Within r²SCAN+rVV10, CoIrRuNb (Pmmm, No. 47) (+1.6% biaxial strain in the (001) plane) is found to have a cell volume per atom of 13.9 Å3/atom.

Within r²SCAN-L, A15 RhNb3 is found to have a density of states within about 0.2 eV of the Fermi energy of 0.740 states/eV per atom.